Pd2SbTe (space group P-6m2) by r²SCAN => CIELAB lightness 85, CIELAB red-green coordinate a* 2, CIELAB b* 4, chroma (C*ab) 4